Relaxed structures from a DFT study of the gas-phase addition Mo((CH3)3CN)2Cl2 + HI → Mo((CH3)3CNH)((CH3)3CN)Cl2I

They can include metastable forms and fragments. Learned potentials proposed many of the starting structures.

A free molecule (8 C, 2 Cl, 19 H, 1 I, 1 Mo and 2 N atoms, singlet), relaxed in ωB97X-D3(BJ):
33
pbc="F F F"
Mo 0.814 -0.268 -0.452
C -0.26 -2.224 2.864
H -1.223 -1.802 3.196
H 0.548 -1.555 3.195
H -0.132 -3.204 3.35
C -0.233 -2.386 1.341
C -1.39 -3.26 0.843
H -1.302 -4.276 1.258
H -2.36 -2.845 1.162
H -1.378 -3.322 -0.256
C 1.112 -2.96 0.881
H 1.262 -3.957 1.318
H 1.147 -3.076 -0.214
H 1.951 -2.327 1.212
N -0.4 -1.052 0.735
H -1.231 -0.567 1.052
C -1.131 2.465 -2.404
H -0.759 1.819 -3.212
H -2.083 2.053 -2.037
H -1.315 3.472 -2.809
C -0.102 2.554 -1.271
C -0.623 3.363 -0.078
H 0.102 3.336 0.749
H -1.583 2.961 0.279
H -0.774 4.41 -0.383
C 1.247 3.086 -1.767
H 1.986 3.072 -0.952
H 1.128 4.119 -2.125
H 1.627 2.463 -2.59
N 0.117 1.197 -0.797
Cl 2.919 -0.498 -1.426
Cl 0.077 -1.526 -2.305
I 2.242 0.736 1.643
